When IrNi6Co2 (C2/m, #12) is calculated with r²SCAN, the elastic stiffness C46 is 10.8 GPa.